{"compound": "Fe5CoGe2", "space_group": "Pn-3m, #224", "method": "r2SCAN, harmonic", "lowest Γ-point optical phonon frequency (r2SCAN, negative if imaginary) [cm⁻¹]": 96, "highest Γ-point phonon frequency without LO-TO splitting (r2SCAN) [cm⁻¹]": 302, "lowest r2SCAN vibrational frequency among modes that double the unit cell (negative for an imaginary mode) [cm⁻¹]": 40, "r2SCAN most negative phonon frequency (0 if no imaginary modes) [cm⁻¹]": 0, "upper limit of the r2SCAN phonon spectrum [cm⁻¹]": 302, "mode-averaged phonon frequency ω_avg from the r2SCAN meta-GGA [cm⁻¹]": 199}